Computed values

Within r²SCAN+D3(BJ), PdPt2Se6 in P-31m (P-31m ordering, 67% unlike pairs) is found to have a volume of 20.3 Å³/atom.

Ta2CrFe in P42/mmc was studied in DFT (PBEsol), where its density of states within about 0.4 eV of the Fermi level equals 0.755 states/eV per atom, its spin polarisation near the Fermi level equals 12.19 %, its largest spin moment on one atom equals 0.378 μB and its energy relative to the Fm-3m order equals 7.614 meV/atom.

Within AM05, Pt6HfY in P4/mmm is found to have a density of states within about 0.2 eV of the Fermi level of 0.482 states/eV per atom.

Within DFT-LDA, Pd6Ca2B in Fm-3m is found to have a density of states within about 0.2 eV of the Fermi level of 0.198 states/eV per atom.